{"formula": "ZrSnS4", "case": "sheet, +2% uniaxial strain in its plane, at right angles to a shortest lattice vector, other dimensions held", "xc": "DFT-LDA", "electron affinity χ [eV]": 6.5}
{"formula": "Ge2SSe", "case": "sheet, +2% biaxial strain in its plane", "xc": "optB88-vdW", "electron affinity χ [eV]": 3.5}
{"formula": "MoSeTe", "case": "sheet", "xc": "RPBE", "remark": "doubtful", "electron affinity χ [eV]": 3.5}
{"formula": "germanium(II) selenide", "case": "sheet, +1.5% biaxial strain in its plane", "xc": "r2SCAN meta-GGA", "electron affinity χ [eV]": 3.4}
{"formula": "ordered MoSe0.5S1.5", "case": "sheet, +1.6% uniaxial strain along a shortest lattice vector", "xc": "HSE06@PBE", "electron affinity χ [eV]": 3.7}
{"formula": "InGe2SbS5", "case": "sheet", "xc": "DFT-LDA", "remark": "doubtful", "electron affinity χ [eV]": 4.9}
{"formula": "ordered WSe1.5Te0.5", "case": "sheet, +0.8% biaxial strain in its plane", "xc": "r²SCAN+SOC", "remark": "doubtful", "electron affinity χ [eV]": 3.6}
{"formula": "ZrTiSnS6", "case": "sheet, on the lattice of ZrTiSnSe6", "xc": "GGA-PBEsol", "electron affinity χ [eV]": 5.7}
{"formula": "nickelous bromide", "case": "sheet", "xc": "r2SCAN meta-GGA", "electron affinity χ [eV]": 4.8}
{"formula": "ZrSSe", "case": "sheet, +2% biaxial strain in its plane", "xc": "GGA-PBEsol", "remark": "doubtful", "electron affinity χ [eV]": 5.1}
{"formula": "ordered WS0.5Se1.5", "case": "sheet", "xc": "PBE0@PBE", "remark": "doubtful", "electron affinity χ [eV]": 3.3}
{"formula": "gallium monoselenide", "case": "sheet, +1.2% biaxial strain in its plane", "xc": "AM05", "electron affinity χ [eV]": 4.0}